Compound & Space group & System & Functional & Remark & Result \\
\hline
interstitial C near the interface of SiO2 on the polar faces of 4H-SiC (model 3) & - & 5.0 Å into the amorphous SiO2 from interface 2, the C face, (000-1), of 4H-SiC against SiO2, bonded to 1 O + 1 Si at charge +2, bonded to 1 O + 2 Si at charge -2 & HSE06 & one site in one model; one charge is only metastable; includes a wider rearrangement of the stack; this method missed its lab check & trap energy E_T − E_V for the 0/-1 transition, with E_V of 4H-SiC 3.59 eV; E_CBM − ε(0/-1) in 4H-SiC -0.46 eV; 0/-1 trap level above the valence band edge of amorphous SiO2 6.09 eV; (0/-1) charge transition level below the CBM of amorphous SiO2 1.38 eV \\
V_Ge near the HfO2/Ge(001) interface & - & 1.8 Å into the Ge from interface 1, upper (001) face of Ge against HfO2, site bonded to 4 Ge, E_F at the Ge VBM, vs. Ge & r²SCAN & one site in one model; the defect moves or rebonds away from this site; includes a wider rearrangement of the stack; not checked against measurements & ΔE_f, charge state +4 -1.11 eV; ΔE_f, charge state +3 -1.37 eV; ΔE_f, charge state +2 -1.51 eV \\
Hf_Mo in Mo(111) (site depth 5.2 Å) & - & - & r2SCAN+rVV10 on rescaled rev-vdW-DF2 geometries & the same calculation in rev-vdW-DF2 missed its lab check on pure metals & ΔE_sub (Hf from Hf(s), Mo to Mo(s)) -0.12 eV \\
reaction 5 MoCl5(g) + 3/2 Si2Cl6(g) + 17 H2(g) → Mo5Si3(s) + 34 HCl(g) & - & - & r2SCAN+rVV10//rev-vdW-DF2 & this method missed its lab check, putting depositions too far uphill & reaction energy (electronic) 7.41 eV; ΔG_rxn (200 °C, each gas at 1 bar) 0.21 eV; ΔG_rxn (300 °C, each gas at 1 bar) -1.29 eV; ΔG_rxn (400 °C, each gas at 1 bar) -2.76 eV \\
TiSi2O6 (amorphous) & - & reaction Si-O + NH3 → Si-NH2 + H-O of one molecule with one Si-O bond, at one 1.66 Å bond picked for a low transition state, with the attacked Si bonded to 4 O, and the leaving O to 1 Si and 1 Ti at an angle of 142° to the bond, before the molecule comes & r2SCAN+rVV10 & a learned potential made the glass & Bader charge on Si at the site of attack 3.25 e; q_Bader(leaving O) -1.36 e \\
reaction Ru(dmbd)(CO)3* + O* → Ru(dmbd)(CO)2* + CO2* on Ru(10-15) & - & dmbd: 2,3-dimethylbutadiene & RPBE//rev-vdW-DF2 & this method puts whole depositions too far uphill; a bond is so stretched that an adsorbate may be little more than its pieces & ΔE_r (each adsorbed species calculated separately) -0.01 eV \\
the reaction RhCl(CO)2* + Si* → Rh(CO)2* + SiCl* on Si-terminated MnP-type RhSi(011) (axes b < a < c) precovered with 12.6 Si per nm² & - & 1.58 nm² cell & harmonic transition-state theory on rev-vdW-DF2 & this method missed its lab check on clean surfaces' barriers; the surface itself rearranges; an adsorbed state may be short-lived; it may split as it lands; the search may have missed a lower arrangement of the layer; may be too fast, as any rise to the separated fragments isn't counted & log10 of the site-normalized forward rate constant in s⁻¹ at unit coverages, 200 °C 7.3; log10 of the site-normalized forward rate constant in s⁻¹ at unit coverages, 300 °C 8.2; log10 of the site-normalized forward rate constant in s⁻¹ at unit coverages, 400 °C 8.9 \\
LaF3 (0001) surface & - & ligand transfer F* + SOCl2 → Cl* + SOFCl, which hands Cl to a top La atom (originally bonded to 9 F), lateral cell area of 1.33 nm² & rev-vdW-DF2//r2SCAN+rVV10 & r2SCAN+rVV10 missed its lab check on barriers; a lower path may exist & activation barrier relative to the adsorbed state 1.54 eV; apparent activation barrier relative to the separated reactants 0.93 eV; reverse activation energy from the adsorbed products 1.40 eV; overall barrier including desorption (largest rise from any state to a later one) 1.54 eV \\
reaction Rh(acac)(cod)* → Rh(CH3C(O)CHC(CH2)O)(cod)* + H* on Rh(100) & - & acac: acetylacetonate, cod: 1,5-cyclooctadiene & RPBE//rev-vdW-DF2 & this method puts whole depositions too far uphill; a bond is so stretched that an adsorbate may be little more than its pieces & ΔE_r (each adsorbed species calculated separately) -0.33 eV \\
MeCp* layer on Ir(100) & - & simulation cell of 1.19 nm² in the surface plane & optB88-vdW//rev-vdW-DF2 & not checked against measurements & average formation energy per adsorbate at a coverage of 0.8 nm⁻², relative to gas-phase CH4 and H2 3.42 eV; average formation energy per adsorbate at a coverage of 1.7 nm⁻², relative to gas-phase CH4 and H2 3.46 eV; average formation energy per adsorbate at a coverage of 2.5 nm⁻², relative to gas-phase CH4 and H2 3.69 eV; average formation energy per adsorbate at a coverage of 3.4 nm⁻², relative to gas-phase CH4 and H2 4.01 eV \\
amorphous GaZnO_x (Ga/Zn = 1/5) & - & Zn atom (bonded to 4 O; 3.74 Å from the defect) at interstitial H (charge -1; as H on metal; nearest metals Zn at 1.6 Å, Zn at 1.7 Å, Zn at 2.4 Å, Zn at 2.4 Å and Zn at 3.0 Å) & r²SCAN & such values missed their lab check; a learned potential made the glass; usually not the lowest form at this charge & ⁶⁷Zn NMR quadrupolar coupling parameter C_Q 19.4 MHz; asymmetry parameter of the nuclear quadrupole interaction 0.43 \\
amorphous InZnO_x (In/Zn = 1/5) & - & O atom (bonded to 1 In and 3 Zn; 3.16 Å from the defect) at an O vacancy (charge 0; the missing O was bonded to 1 In and 3 Zn; nearest metals Zn at 1.6 Å, Zn at 2.1 Å, Zn at 2.3 Å, In at 2.6 Å and Zn at 3.3 Å) & HSE06 on r2SCAN geometries & such values missed their lab check; a learned potential made the glass; the sign means little, as η is near 1 & nuclear quadrupole coupling constant C_Q of ¹⁷O 1.34 MHz \\
ordered Hf0.5Zr0.5O2 & No. 7 & point defect C_O, 1Hf+2Zr-coordinated O site (mean 2.11 Å), net spin polarization 1 μB in the +1 charge state and 0 μB in the 0 charge state, +1 state taken in its metastable configuration & HSE06 + one-dimensional multiphonon theory & one charge is never the lowest (negative U); the host also self-traps holes; depends on where the coupling is taken; such values missed their lab check badly, and real capture can be far faster & hole capture cross-section σ_p at room temperature via direct multiphonon emission, defect charge q = 0 before capture 3e-23 cm²; hole capture cross-section σ_p at 150 K via direct multiphonon emission, defect charge q = 0 before capture 1.6e-24 cm²; hole capture cross-section σ_p at 450 K via direct multiphonon emission, defect charge q = 0 before capture 5.5e-22 cm²; nonradiative hole capture coefficient at room temperature, direct multiphonon emission, for a centre initially in charge state 0 2.2e-16 cm³/s; local Arrhenius activation energy of the cross-section for capturing a hole at charge 0, near 300 K 0.16 eV \\
initially adsorbate-free TiN(100) slab with F added at an areal density of 2.8 nm⁻² & - & recoil ejection of TiF from the surface, recoil: 8.526 eV to whole TiF, direction: outward normal, Ti-N bonds to surface: 5, depth of group's Ti below highest atom: 1.82 Å, cell: 0.71 nm², temperature: 0 K, one trajectory & r2SCAN molecular dynamics & - & sphere-integrated magnetic moment on the TiF fragment after 153.4 fs 1.97 μB \\
amorphous InZnO_x (In/Zn = 2/1) & - & In atom (bonded to 5 O; 2.58 Å from the defect) at two interstitial H from a split H2 (charge 0; as one H on metal and a hydroxyl; the metals nearest to either H are Zn at 1.6 Å, Zn at 1.7 Å, In at 2.6 Å, Zn at 2.6 Å and In at 2.6 Å) & HSE06 on r2SCAN geometries & such values missed their lab check, which had only other elements; a learned potential made the glass & ¹¹⁵In C_Q -393 MHz \\
Ge(100)-(2×1), with one H on each dimer atom, after replacing 6.3 H per nm² by Br & - & removal of one surface atom as GeBr(g), 1.28 nm² cell & r2SCAN+rVV10 & not checked against measurements; an upper bound & minimum removal energy over the sites sampled, any ligands coming from the surface 4.80 eV \\
amorphous InZnO_x (In/Zn = 1/2) & - & Zn atom (bonded to 5 O; 3.75 Å from the defect) at interstitial H (charge -1; as a hydroxyl; nearest metals Zn at 2.2 Å, Zn at 2.5 Å, Zn at 2.6 Å, In at 2.8 Å and In at 2.9 Å) & HSE06 on r2SCAN geometries & such values missed their lab check; a learned potential made the glass; it may ionize in a larger cell; metals trap two of the electrons, and in HSE06 such forms are almost never as stable as charge +1; the sign means little, as η is near 1 & ⁶⁷Zn NMR quadrupolar coupling parameter C_Q -12.9 MHz \\
amorphous Ga2O3 & - & O atom (bonded to 3 Ga; 2.75 Å from the defect) at an O vacancy (charge 0; the missing O was bonded to 3 Ga; nearest metals Ga at 1.4 Å, Ga at 1.7 Å, Ga at 2.5 Å, Ga at 3.3 Å and Ga at 3.4 Å) & r²SCAN & not checked against measurements; a learned potential made the glass; with the core hole its sign may differ & ΔE_B(O 1s, initial state) with respect to the pristine-film O average 0.15 eV; initial-state chemical shift of the O 1s XPS binding energy from the same atom's defect-free value -0.19 eV \\
O DB (two Al backbonds) + H near the a-Al2O3/ML-MoS2 interface & - & 1.3 Å from interface 1 on the amorphous Al2O3 side & HSE06+D3(BJ) & one site in one model & spin-only total magnetic moment of the supercell, charge state 0 0.00 μB \\
parallel bilayer of GaSe-type InS on SnSe2 sliding from AbC AbbA to AbC BccB stacking & - & stacking written from the bottom layer up, anion sites capitalized, lattice mismatch fully accommodated by strain & LDA & not checked against measurements & in-plane lattice constant 3.788 Å; change in the vacuum-to-vacuum electric potential difference, top minus bottom -0.5 mV; switchable 2D polarisation (half the magnitude of the change in vertical dipole per unit area) 0.002 pC/m; sliding barrier out of AbC AbbA stacking 23.36 meV per unit cell; sliding energy barrier per unit area out of AbC AbbA stacking 1.881 meV/Å²; sliding barrier height leaving AbC BccB stacking 17.58 meV per unit cell \\
tetragonal (P42/nmc) Hf0.5Zr0.5O2 with Sr on 6.25% of the cation sites and compensating vacancies on 3.12% of the O sites & - & clamped to the polar phase's (001) plane at +2% biaxial strain, in its own lowest orientation, one quasi-random Hf15Zr15Sr2O62 cell & LDA & the same calculation in r2SCAN+rVV10 missed its lab check; the tetragonal cell is distorted, and is tetragonal only on average & relative energy with respect to the ferroelectric Pca2_1 film -11.1 meV per formula unit \\
wurtzite GaN & P63mc & Mg on Ga's site next to a vacancy of Ga, net spin 3 μB at charge -1 and 2 μB at charge -2 & DD-r2SCAN & the spin is unsure; the pair isn't bound at some charges; such values missed their lab check & free-to-bound emission linewidth at 0 K (electron capture in charge state -1) 0.39 eV; emission FWHM at 0 K for hole capture in charge state -2 0.33 eV \\
amorphous HfO2 on amorphous In2O3 & - & O atom (bonded to 1 H at 0.97 Å and 2 In at 2.10 to 2.22 Å; bonded to the added H; 3.0 Å into the amorphous In2O3 from the interface) at Al on In's site with added H (charge +1; 3.5 Å into the amorphous In2O3 from the interface) in a stack & r2SCAN ΔSCF on HSE06 geometries & atoms' shifts narrowly missed their lab check; one small model of the interface; includes a wider rearrangement of the stack & O 1s BE shift (reference: mean peak position inside the amorphous In2O3, defect absent) 1.35 eV \\
a free-standing (001) film of 6 cation layers cut from polar orthorhombic (Pca21) Hf0.5Zr0.5O2 & - & polar axis c, Hf and Zr in alternate planes, 1×2 cell, with 2 × (OH⁻ added on the positive face and H⁺ added on the negative face), doped with 2 Sm for Hf and 1 O vacancy per 53 Å² cell, dopants in the middle layers & LDA on r2SCAN+rVV10 geometries & not checked against measurements; the doped film is only metastable; includes a rearrangement of a face; sensitive to the arrangement of H; its sign can depend on which middle layer the dopants took & doping-induced shift of the vacuum level at the positive polar face relative to that at the negative polar face -1.10 eV \\
hydroxylated α-cristobalite SiO2(101) (single silanols, 4.9 OH/nm²) & - & band of the Hf-O stretch of OH bonded to Hf (mixed with the motion of the slab's own bonds; the highest in wavenumber of 3 such; one mode per cell) at the reacting site before the step Hf-O-H* + SiH(NMe2)3 → Hf-O-SiH(NMe2)2* + HNMe2 (earlier: HfCl4 binds at O-H and loses Cl as HCl, then H2O replaces the grafted group's Cl with OH, releasing HCl (three times)), lateral cell size 1.6 nm² & rev-vdW-DF2 & not checked against measurements; less sure, as it couples to atoms that were held & absolute IR intensity A per cell (E-field perpendicular to the surface) 90 km/mol \\
rearranged form of hydroxylated hexagonal La2O3(0001), with OH, after adsorbing 6.7 HF per nm² & - & removal of one surface atom as LaF3(g), 1.20 nm² cell & RPBE//r2SCAN+rVV10 & not checked against measurements; a rebuilt layer, which a real surface needn't reach; an upper bound & minimum removal energy over the sites sampled, any ligands coming from the surface 2.43 eV \\
short-circuited metal-insulator-metal stack (metal: Mo(110), insulator: wurtzite Al0.67Sc0.33N(0001)) & - & 8 cation planes thick, ordered alloy with zigzag chains of the rarer cation, bcc Mo strained to fit the film, abrupt single-domain model, with Nb in place of the metal of the electrode's first plane at its top interface, polarized away from the top interface & RPBE on r2SCAN+rVV10 geometries & not checked against measurements & out-of-plane electric field E_film (negative if opposed to the polarization P) 4.1 MV/cm \\
MoSi2 & No. 139 & B hopping between interstitial positions & RPBE on rescaled r2SCAN geometries & not checked against measurements & E_m along [001] (no ZPE) 2.03 eV; diffusion barrier along [001] with r2SCAN zero-point correction 2.00 eV \\
amorphous In-Zn oxide (In:Zn = 1:1) & - & In atom (bonded to 5 O; to 6 O without the defect; 3.83 Å from the defect) at an O vacancy with one H 2.3 Å away (charge -1; as H on metal; the missing O was bonded to 1 In and 3 Zn; the metals nearest to the vacant site are In at 1.5 Å, Zn at 1.7 Å, Zn at 1.9 Å, Zn at 2.4 Å and Zn at 3.4 Å) & HSE06 on r2SCAN geometries & such values missed their lab check, which had only other elements; a learned potential made the glass; it may ionize in a larger cell; metals trap two of the electrons, and in HSE06 such forms are almost never as stable as charge +1 & ¹¹⁵In C_Q 175 MHz \\
Zn2SiO4 (amorphous) & - & reaction Zn-O + H2 → Zn-H + H-O of one molecule with one Zn-O bond, one typical reaction site, bond length 1.94 Å, first shell of the attacked Zn: 4 O, of the leaving O: 1 Si and 2 Zn at 101° and 134° to the bond & transition-state theory on r2SCAN+rVV10 & not checked against measurements; a learned potential made the glass; other bonds change too; the search is unsure in glasses with a metal; reducing the cations instead may be far more favourable; no tunnelling or back reaction & log10 of the rate constant in s⁻¹ from the pre-reaction complex at 400 °C 2.7; log₁₀ k_eff (effective rate per bond in s⁻¹, equilibrium with 1 bar gas, 400 °C) -7.0; log10 of the rate constant in s⁻¹ from the pre-reaction complex at 900 °C 6.7; log₁₀ k_eff (effective rate per bond in s⁻¹, equilibrium with 1 bar gas, 900 °C) -1.2 \\
tetragonal Hf0.5Zr0.5O2:La,P (P42/nmc, 3.12% La and 3.12% P relative to all cations) & - & σ = 0, single SQS configuration, Hf15Zr15LaPO64 & r²SCAN & not checked against measurements; the tetragonal cell is distorted, and is tetragonal only on average & ⟨ε_∞⟩ 4.81 \\
ordered Sc0.125Al0.875N & No. 8 & point defect Ca_Sc, chemically ordered alloy & r2SCAN with HSE06 band edges + a polaron self-interaction correction & this method missed its lab check on levels & zero-phonon energy for electron capture at a centre of charge 0 3.64 eV; reorganisation energy λ for electron capture by a centre of charge 0 0.72 eV; average phonon energy ⟨ħω⟩ for electron trapping at a defect of charge 0 73 meV; Huang–Rhys factor (lower bound) for electron capture in the 0 charge state 9.9; configuration-coordinate crossing-point barrier for electron capture by the 0 charge state 2.94 eV; free-to-bound emission linewidth at room temperature (electron capture in charge state 0) 0.58 eV \\